Calculations on the reaction Cl* + H* → HCl(g) (recombinative desorption) at the two atoms of one dimer (Ge-Cl and Ge-H) on otherwise H-saturated Ge(001)(2×1) (lateral cell area of 2.56 nm²) with RPBE//r2SCAN+rVV10 (remark: not checked against measurements) yield an energy change of reaction, final state = separated products of 1.44 eV.
Calculations on the reaction AlCH3(g) + H* → AlH(CH3)* (insertion in a surface bond) at a surface Si atom on H-covered (0001) face of 4H-SiC (lateral cell area of 0.98 nm²) with HSE06-D3(BJ)//r2SCAN+rVV10 (remark: not checked against measurements) yield an energy barrier measured from the adsorbed state of 0.52 eV, a ΔE‡ measured from the infinitely separated reactants of 0.10 eV, a reverse activation energy from an intermediate of 1.59 eV and an effective energy barrier (largest climb from any state to any later state on the path) of 0.52 eV.
Calculations on the reaction 2 P (top layer) → P2(g) + a dimer vacancy (desorption of a group V dimer) at the two atoms of one dimer (bare P and bare P) on clean Si(001)-2×1, strained by +3.0% in its plane, with its top layer of P (lateral cell area of 2.51 nm²) with HSE06-D3(BJ)//r2SCAN+rVV10 (remark: not checked against measurements; for the first to leave a perfect terrace) yield an energy change of reaction, final state = separated products of 5.33 eV.
With PBEsol on r2SCAN+rVV10 geometries, we obtain for a rutile TiO2/ZrO2 (001) superlattice (1 and 1 cation planes in turn, stress-free, space group Cmc21, the ideal rutile cell's axes a ≤ b) (remark: not checked against measurements) a ⟨Z*aa⟩ of O of -2.87 e, a mean Born charge of oxygen in the b direction of -2.87 e and an average Born effective charge of O along the c axis of -3.07 e.
Calculations on hexagonal ZnO (P63mc) with Br substituting for 6.25% of the O atoms (2.6×10²¹ cm⁻³) (periodic dopants in the neutral charge state, lattice vectors of the r2SCAN-relaxed undoped host) with DFT-r2SCAN (remark: not checked against measurements) yield a SOC-induced change in EF − E_CBM (undoped host, rigid-band approximation, same electron concentration) of 0.000 eV.
With B2GP-PLYP-D3(BJ)//ωB97X-D3(BJ), we obtain for gaseous Ta(allyl)Cl4 (name: (allyl)tetrachlorotantalum) (remark: not checked against measurements) a vertical ionisation energy (VIE) of 9.34 eV, an adiabatic ionization potential with rearrangement of the cation of 8.35 eV, a vertical electron affinity of 1.95 eV, an adiabatic electron affinity (EA_a) of 2.36 eV and a VDE of the anion of 2.73 eV.
Calculations on the gas-phase dissociative electron attachment e⁻ + TaCl4(NHMe) → TaCl3(NHMe)⁻ + Cl with r2SCAN-D4//ωB97X-D3(BJ) (remark: not checked against measurements; a ground state's spin is unsure) yield an Eth (thermochemical, 0 K) of 2.81 eV.
With DFT-PBEsol, we obtain for Lu-doped wurtzite GaN with Lu on 16.7% of cation sites ((0001) film, equibiaxial strain +1%, one SQS realization (Ga40Lu8N48), single polarization domain) (remark: not checked against measurements) a stress-form piezoelectric constant (e33) of 1.45 C/m², a stress-form piezoelectric constant (e31) of -0.44 C/m², a stress-form piezoelectric constant (e15) of -0.23 C/m² and an e31,f of -1.03 C/m².